First-principles data

Crystal; Case; Method; Remark; O K-edge absorption cross section at the 1st of 4 peaks [Mb]; Absolute height of the 2nd of 4 peaks in the oxygen K-edge absorption spectrum [Mb]; O K-edge absorption cross section at the 3rd of 4 peaks [Mb]; Peak absorption cross section σ_peak at the oxygen K edge (4th peak out of 4) [Mb]
amorphous InGaZnO4; "O atom (neighbours Zn at 1.99 Å (which has 4 O), In at 2.01 Å (5 O), In at 2.18 Å (6 O); 3.32 Å from the defect) at an O vacancy (charge 0; the missing O was bonded to 1 In and 3 Zn; nearest metals Zn at 1.6 Å, In at 1.7 Å, Zn at 1.8 Å, Zn at 2.8 Å and Zn at 3.3 Å), 1 eV broadening, energy scale calibrated to ZnO's measured peak"; LAK with a full core hole on r2SCAN geometries; "not checked against measurements; a learned potential made the glass; includes a lasting rearrangement of the glass"; 1.06; 0.61; 0.62; 0.53